Calculated properties

PBE0 predicts that NaAlSi6O(CN2)4N6 (P1) has a ΔH$_f$ of -0.83 eV/atom. GGA-PBEsol gives monoclinic O$_2$Ti (C2/m, No. 12) a ΔH$_f$ of -3.08 eV/atom. As measured, O2Ti (rutile, P42/mnm) has a formation enthalpy of -225.7 kcal/mol, or -3.262 eV/atom. r²SCAN+rVV10 gives Sc4Se3S (Pm-3m) a ΔH$_f$ of -1.89 eV/atom. r²SCAN+U predicts that orthorhombic CuNaO$_2$ (Pmmn, No. 59) has a ΔH$_f$ of -1.13 eV/atom.